Calculated properties

Within r2SCAN, a Ge_Co center in L21 MnCo2Si (site fraction 1/16) is found to have an average DOS within approximately ±0.4 eV of the Fermi level of 0.290 states/eV per atom, a spin polarisation of the electronic states near the Fermi level of 68.07 %, a total spin moment per cell of 41 μ_B and a maximum atom-resolved spin moment of 3.251 μ_B.

Within HSE06, an In_Co⁰ center in trigonal Zr3Co2In3 in P31m, no. 157 (cell size N_atoms = 24) is found to have an average DOS within approximately ±0.4 eV of the Fermi level of 0.371 states/eV per atom.

Within HISS, a V_Al⁰ center (12-fold site) in tetragonal Ti2Co3Al3 in P4mm, no. 99 (cell size N_atoms = 32) is found to have an average DOS within approximately ±0.4 eV of the Fermi level of 0.381 states/eV per atom.

An In_Pd center (site 2 of 4) in tetragonal PtPd9Au2 in P4/mmm, no. 123 (site fraction 1/18) was studied in PBEsol, where its average DOS within approximately ±0.4 eV of the Fermi level equals 1.283 states/eV per atom.

Within PBEsol, tetragonal NbW4 in I4/m, no. 87 is found to have an average DOS within approximately ±0.4 eV of the Fermi level of 0.410 states/eV per atom.

Within r²SCAN+SOC, tetragonal Sc2MoGa5 in I4mm, no. 107 is found to have an average DOS within approximately ±0.4 eV of the Fermi level of 0.399 states/eV per atom.

Y3Ge5 in P-62c was studied in r²SCAN+rVV10, where its average DOS within approximately ±0.4 eV of the Fermi level equals 0.280 states/eV per atom.

Within r²SCAN+D3(BJ), a neutral Sb vacancy (3-fold site) in Sb3Se2 in R-3m (35-atom cell) is found to have an average DOS within approximately ±0.4 eV of the Fermi level of 0.403 states/eV per atom.

A V_Ni⁰ center (12-fold site) in tetragonal Ni6In2N in P4/mmm, no. 123 (cell size N_atoms = 36) was studied in r2SCAN, where its average DOS within approximately ±0.4 eV of the Fermi level equals 0.692 states/eV per atom.

A Sn_Mg⁰ center (14-fold site) in rhombohedral Mg4PdAg2Sn in R-3m, no. 166 (cell size N_atoms = 32) was studied in r²SCAN+rVV10, where its average DOS within approximately ±0.4 eV of the Fermi level equals 0.268 states/eV per atom.

Al substituting for Ge (site 2 of 2) in Y2Ge in P31m (1 in 9) was studied in r²SCAN+SOC, where its average DOS within approximately ±0.4 eV of the Fermi level equals 1.106 states/eV per atom.

Cu substituting for Pt in Pt2Sn3 in P63/mmc (25% Cu) was studied in PBEsol, where its average DOS within approximately ±0.4 eV of the Fermi level equals 0.333 states/eV per atom.

A Ge_Si center (next to 6 Sc and 3 Zr) in trigonal ScZrSi in P31m, no. 157 (site fraction 1/18) was studied in r2SCAN, where its average DOS within approximately ±0.4 eV of the Fermi level equals 0.995 states/eV per atom.

monoclinic Cu8In3Sn in Cm, no. 8 was studied in LDA, where its average DOS within approximately ±0.4 eV of the Fermi level equals 0.234 states/eV per atom.

A Pt_Al center in beta-Mn-type Mo3Al2C (with 12.5% platinum) was studied in r²SCAN+SOC (remark: doubtful: the cells may differ in a second way, such as a distortion that only some of them made, so their differences needn't come from the stated change), where its average DOS within approximately ±0.4 eV of the Fermi level equals 0.582 states/eV per atom.

Within PBEsol, a V_C⁰ center (site 3 of 3) in orthorhombic ordered Hf0.6Ti0.4C in Immm, no. 71 (cell size N_atoms = 30) is found to have an average DOS within approximately ±0.4 eV of the Fermi level of 0.197 states/eV per atom.

A Mg_Zn center in tetragonal SrCa2Zn2 in P4/mbm, no. 127 (site fraction 1/12) was studied in r2SCAN, where its average DOS within approximately ±0.4 eV of the Fermi level equals 0.736 states/eV per atom.

A Pb_Ti center in monoclinic Ti6O in C2/m, no. 12 (site fraction 1/24) was studied in r2SCAN, where its average DOS within approximately ±0.4 eV of the Fermi level equals 0.875 states/eV per atom.

A Sb_i⁰ center in rhombohedral Pd3NiSb8 in R-3, no. 148 (cell size N_atoms = 24) was studied in r2SCAN, where its average DOS within approximately ±0.4 eV of the Fermi level equals 0.376 states/eV per atom.

A Cu_Pt center (site 2 of 4) in trigonal CaY3Pt8 in P3m1, no. 156 (site fraction 1/24) was studied in r2SCAN, where its average DOS within approximately ±0.4 eV of the Fermi level equals 0.564 states/eV per atom.

Within r2SCAN, a Li_Zr center in cubic zirconium nitride (with 12.5% lithium) is found to have an average DOS within approximately ±0.4 eV of the Fermi level of 0.254 states/eV per atom.

A neutral Cu-on-Pd antisite (site 1 of 7) in Pd14CuBi in Amm2 (32-atom cell) was studied in r²SCAN+SOC, where its average DOS within approximately ±0.4 eV of the Fermi level equals 1.216 states/eV per atom.

orthorhombic IrNi3Ge2 in Pmc21, no. 26 was studied in r2SCAN, where its average DOS within approximately ±0.4 eV of the Fermi level equals 0.387 states/eV per atom.

A Bi_Sn center (site 7 of 8) in monoclinic ordered Sn0.5Ge0.1875Si0.3125 in Pm, no. 6 (site fraction 1/16) was studied in HSE06, where its average DOS within approximately ±0.4 eV of the Fermi level equals 0.136 states/eV per atom.